First-principles data

An H atom (neighbours In at 1.90 Å (which has 3 O), In at 2.00 Å (5 O); nearest O at 2.80 and 2.85 Å) at an O vacancy holding one H (charge 0; as H on metal; the missing O was bonded to 3 In; nearest metals In at 1.8 Å, In at 2.3 Å, In at 2.3 Å, Zn at 3.1 Å and In at 3.5 Å) in In-Zn-O in the amorphous phase (In:Zn at. ratio 2:1) was studied in HSE06 on r2SCAN geometries (remark: not checked against measurements; a learned potential made the glass; it may ionize in a larger cell; this form is never the stable one in HSE06), where its ¹H isotropic hyperfine coupling constant equals 215 MHz, its principal ¹H hyperfine coupling constant of least magnitude equals 210 MHz, its ¹H hyperfine coupling tensor principal component (intermediate in magnitude) equals 211 MHz and its ¹H HFCC (largest-magnitude principal component) equals 224 MHz. An H atom (neighbours Ga at 1.66 Å (which has 3 O), Zn at 1.83 Å (3 O); nearest O at 2.65 and 2.75 Å) at an O vacancy holding one H (charge 0; as H on metal; the missing O was bonded to 1 In, 1 Ga and 1 Zn; nearest metals Ga at 1.7 Å, Zn at 2.2 Å, In at 2.6 Å, Zn at 3.1 Å and Zn at 3.5 Å) in low-density amorphous InGaZnO4 (5.53 g/cm³) was studied in LAK on r2SCAN geometries (remark: not checked against measurements; a learned potential made the glass; this form is never the stable one in HSE06), where its ¹H isotropic hyperfine coupling constant equals 25.3 MHz, its principal ¹H hyperfine coupling constant of least magnitude equals 22.7 MHz, its ¹H hyperfine coupling tensor principal component (intermediate in magnitude) equals 23.1 MHz and its ¹H HFCC (largest-magnitude principal component) equals 30.0 MHz. An H atom (neighbours Zn at 1.60 Å (which has 3 O), Zn at 1.89 Å (4 O); nearest O at 2.78 and 2.78 Å) at an O vacancy holding one H (charge 0; as H on metal; the missing O was bonded to 1 Ga and 2 Zn; nearest metals Zn at 1.7 Å, Ga at 1.8 Å, Zn at 2.1 Å, Zn at 3.1 Å and Zn at 3.2 Å) in a-InGaZnO (In:Ga:Zn = 1:1:4) was studied in LAK on r2SCAN geometries (remark: not checked against measurements; a learned potential made the glass; it may ionize in a larger cell; this form is never the stable one in HSE06), where its ¹H isotropic hyperfine coupling constant equals 141 MHz, its principal ¹H hyperfine coupling constant of least magnitude equals 138 MHz, its ¹H hyperfine coupling tensor principal component (intermediate in magnitude) equals 139 MHz and its ¹H HFCC (largest-magnitude principal component) equals 147 MHz. An H atom (neighbours Ga at 1.54 Å (which has 3 O); nearest O at 2.64 and 2.77 Å) at an O vacancy with one H 2.3 Å away (charge 0; as H on metal; the missing O was bonded to 2 Ga and 1 Zn; the metals nearest to the vacant site are Ga at 1.6 Å, Zn at 2.6 Å, Ga at 2.9 Å, Zn at 3.4 Å and Ga at 3.4 Å) in a-InGaZnO (In:Ga:Zn = 2:3:1) was studied in r²SCAN (remark: not checked against measurements; a learned potential made the glass; this form is never the stable one in HSE06), where its ¹H isotropic hyperfine coupling constant equals 36.8 MHz, its principal ¹H hyperfine coupling constant of least magnitude equals 33.1 MHz, its ¹H hyperfine coupling tensor principal component (intermediate in magnitude) equals 34.2 MHz and its ¹H HFCC (largest-magnitude principal component) equals 43.1 MHz.